[hybrid DFT (HSE06)] MnCu14Sn (P4/mmm): energy of formation = 0.0 eV per atom
[WC] rhombohedral MgLa2ZrO6 (R-3, no. 148) (remark: doubtful: it includes the strain energy of another functional's geometry): energy of formation = -3.4 eV per atom
[hybrid DFT (HSE06)] La4PtSeS2 (Imma), Imma order with 62% unlike pairs (remark: doubtful: it includes the strain energy of another functional's geometry): energy of formation = -2.0 eV per atom
[DFT-PBEsol] tetragonal VNi3Se4 (P-42m, no. 111): energy of formation = -0.4 eV per atom
[DFT (r2SCAN)] trigonal CrInO4 (P-3m1, no. 164): energy of formation = -1.6 eV per atom
[DFT-PBEsol] orthorhombic Nb2W2CN2 (Imm2, no. 44): energy of formation = -0.6 eV per atom
[DFT (LDA)] trigonal Bi4As2Te3 (P-3m1, no. 164): energy of formation = -0.1 eV per atom
[hybrid DFT (HSE06)] triclinic Ti4CoNi3 (P-1, no. 2), P-1 configuration, 50% heteroatomic pairs (remark: doubtful: it includes the strain energy of another functional's geometry): energy of formation = -0.3 eV per atom
[DFT-PBEsol] monoclinic WTiTa2O8 (Cm, no. 8): energy of formation = -2.6 eV per atom
[vdW-DF3-opt2] cubic Rh2CuGe (Fm-3m, no. 225): energy of formation = -0.4 eV per atom
[hybrid DFT (HSE06)] monoclinic MgCdZn4Te6 (Cm, no. 8): energy of formation = -0.7 eV per atom
[DFT-PBEsol] rhombohedral CaCu2Ga (R-3m, no. 166): energy of formation = -0.3 eV per atom